Q: What does ωB97M-V//ωB97X-D3(BJ) give for the gas-phase dissociation MoCl2Br2⁺ → MoCl2Br⁺ + Br (remark: not checked against measurements)?
A: The ΔE<sub>diss</sub>(0 K) is 2.84 eV.

Task: estimate the ωB97M-V//ωB97X-D3(BJ) result for the separation of the isolated, weakly bound cluster anion ClCO⁻ into CCl and O⁻ (remark: not checked against measurements).
Answer: ΔE<sub>diss</sub>(0 K) 9.21 eV

Task: estimate the ωB97M-V//ωB97X-D3(BJ) result for the gas-phase dissociation ReOCl⁺ → ReCl + O⁺ (remark: not checked against measurements; a ground state's spin is unsure).
Answer: ΔE<sub>diss</sub>(0 K) 11.08 eV

Q: What does ωB97M-V//ωB97X-D3(BJ) give for the gas-phase dissociation RhFCl⁺ → RhCl⁺ + F (remark: not checked against measurements; a ground state's spin is unsure)?
A: The ΔE<sub>diss</sub>(0 K) is 2.35 eV.

Task: estimate the ωB97M-V//ωB97X-D3(BJ) result for the gas-phase dissociation nacnac⁺ (rearranged) → CH3NC(CH3)CHC(CH3)NCH2 + H⁺ (parent molecule: the neutral radical of the N,N'-dimethyl-2,4-pentanediiminato ligand) (remark: not checked against measurements).
Answer: ΔE<sub>diss</sub>(0 K) 11.12 eV

Q: What does ωB97M-V//ωB97X-D3(BJ) give for the gas-phase dissociation Al(iBu)2⁺ → Al(iBu) + iBu⁺ (rearranged) (remark: not checked against measurements)?
A: The ΔE<sub>diss</sub>(0 K) is 2.63 eV.

Q: What does ωB97M-V//ωB97X-D3(BJ) give for the dissociation of gas-phase IrBr(CO)<sub>3</sub>⁺ into Ir(CO)<sub>3</sub>⁺ and Br (remark: not checked against measurements)?
A: The ΔE<sub>diss</sub>(0 K) is 2.21 eV.

Q: What does ωB97M-V//ωB97X-D3(BJ) give for the gas-phase dissociation Al(O2CH)2⁻ (rearranged) → Al(O2CH)⁻ (rearranged) + O2CH (remark: not checked against measurements)?
A: The ΔE<sub>diss</sub>(0 K) is 5.44 eV.

Q: What does ωB97M-V//ωB97X-D3(BJ) give for the gas-phase dissociation PH(CF3)⁺ (rearranged) → PH⁺ + CF3 (remark: not checked against measurements)?
A: The ΔE<sub>diss</sub>(0 K) is 4.67 eV.

Task: estimate the ωB97M-V//ωB97X-D3(BJ) result for the gas-phase dissociation Ru(dmbd)(CO)3⁺ → Ru(CO)3⁺ + dmbd (dmbd: 2,3-dimethylbutadiene) (remark: not checked against measurements).
Answer: ΔE<sub>diss</sub>(0 K) 2.71 eV

Task: estimate the ωB97M-V//ωB97X-D3(BJ) result for the dissociation of gas-phase COBr⁺ into CBr⁺ and O (remark: not checked against measurements).
Answer: ΔE<sub>diss</sub>(0 K) 8.01 eV

Q: What does ωB97M-V//ωB97X-D3(BJ) give for the gas-phase dissociation MoCl(OEt)⁻ → Mo(OEt) + Cl⁻ (remark: not checked against measurements)?
A: The ΔE<sub>diss</sub>(0 K) is 2.19 eV.